formula; case; functional; remark; result
alpha-cristobalite SiO2 (101) surface carrying 4.9 × 10¹⁴ single silanols/cm²; "band of the Si-O stretch of OH bonded to Si (mixed with the bend of OH bonded to Si; motion of the slab's own bonds; 8 modes per cell) at the reacting site after the step O-MoOCl3* + H2O → O-MoOCl2(OH)* + HCl (earlier: MoOCl4 binds at O-H and loses Cl as HCl), lateral cell size 1.6 nm²"; r²SCAN+rVV10; "such values missed their lab check in r2SCAN+rVV10; the product may have lower forms"; "lower end of the band's harmonic frequency range 882 cm-1; harmonic vibrational frequency of the band's highest mode 960 cm-1; harmonic wavenumber for polarization perpendicular to the surface 918 cm-1; ν̃_harm for in-plane polarised light 908 cm-1"
hydroxylated m-HfO2(-111) with 2.3 terminal and 2.3 bridging OH groups per nm²; "band of the C-C stretch of CH bonded to two C and Hf (the lower in wavenumber of 2 such; 2 modes per cell) at the reacting site after the step O-H* + HfCp2Cl2 → O-Hf(C5H5)2Cl* + HCl, lateral cell size 1.3 nm²"; r²SCAN+rVV10; "such values missed their lab check in r2SCAN+rVV10; the product may have lower forms"; "harmonic vibrational frequency (intensity-weighted average) 1151 cm-1; harmonic wavenumber ν̃ of the deuterated analogue (D instead of H) 1091 cm-1"